Computed values

W2O5 [C2/c] (transition: Néel) was studied in HSE06 fit to orders, Monte Carlo, where its Néel temperature by the fit to orders in HSE06 equals 228 K. Within HSE06 fit to orders, Monte Carlo, Li2Fe2Ru2O9 [P3c1, trigonal] (transition: Néel) is found to have a Néel temperature by the fit to orders in HSE06 of 546 K. RbAgFeF6 [I-4m2, tetragonal] (couplings: orders-hse06, transition: Néel, kelvin: 300) was studied in HSE06 fit to orders, Monte Carlo (remark: classical, and 598 K with the quantum factor), where its Néel temperature by the fit to orders in HSE06 equals 293 K. Within HSE06 fit to orders, Monte Carlo, Mn4Al2B4O12Te [I-42m, tetragonal] (transition: Néel) is found to have a Néel temperature by the fit to orders in HSE06 of 16 K.